Within r²SCAN+rVV10, the reaction Al(NMe2)2* + F* → Al vacancy + AlF(NMe2)2(g) at a top Al atom (originally bonded to 6 F) on six-coordinate site of α-AlF$_3$(01-12) (1.92 nm² cell) (remark: not checked against measurements; a state may be metastable) is found to have a desorption energy of the etch product of 5.27 eV.

The reaction YCl* + 2 F* → YF2Cl(g) at the added Y atom (originally bonded to 6 F) on YF$_3$(010) with one added YF$_3$ unit (1.66 nm² cell) was studied in HSE06-D3(BJ)//r²SCAN+rVV10 (remark: not checked against measurements), where its desorption energy of the etch product equals 3.31 eV.

The reaction ScBr2* + F* → Sc vacancy + ScFBr2(g) at a top Sc atom (originally bonded to 6 F) on sixfold-coordinated site on ScF$_3$(100) (1.62 nm² cell) was studied in rev-vdW-DF2//r²SCAN+rVV10 (remark: not checked against measurements; includes a rearrangement of the surface; the vacancy's form may be peculiar to r2SCAN+rVV10), where its desorption energy of the etch product equals 4.37 eV.

The reaction Hf(HCOO)4* → Hf vacancy + Hf(HCOO)4(g) at a top Hf atom (originally bonded to 6 F) on amorphous HfOF$_2$ (1.39 nm² cell) was studied in ωB97M-V//r²SCAN+rVV10 (remark: not checked against measurements; one site of one small amorphous model), where its desorption energy of the etch product equals 4.57 eV.

Within r²SCAN+rVV10, the reaction Zr(CF3COO)4* + 4 H* (on O) → Zr vacancy holding 4 H + Zr(CF3COO)4(g) at a top Zr atom (originally bonded to 6 O) on clean (-111)-oriented slab of monoclinic ZrO$_2$ (1.33 nm² cell) (remark: not checked against measurements; a state may be metastable) is found to have a desorption energy of the etch product of 6.69 eV.

Within r²SCAN+rVV10, the reaction TiH3* + F* → Ti vacancy + TiH3F(g) at a top Ti atom (originally bonded to 4 O and 2 F) on fluorinated anatase TiO2(101), with 10.3 F per nm² (1.16 nm² cell) (remark: not checked against measurements; a state may be metastable) is found to have a desorption energy of the etch product of 4.05 eV.

Within ωB97M-V//r²SCAN+rVV10, the reaction Hf(hfac)2* + 2 F* → Hf vacancy + HfF2(hfac)2(g) at a top Hf atom (originally bonded to 6 F) on HfF$_4$ (-111) surface (1.78 nm² cell) (remark: not checked against measurements) is found to have a desorption energy of the etch product of 3.43 eV.

The reaction Sn(NH2)2* + 2 F* → Sn vacancy + SnF2(NH2)2(g) at a top Sn atom (originally bonded to 6 F) on SnF$_4$ (001) surface (1.65 nm² cell) was studied in rev-vdW-DF2//r²SCAN+rVV10 (remark: not checked against measurements), where its desorption energy of the etch product equals 4.20 eV.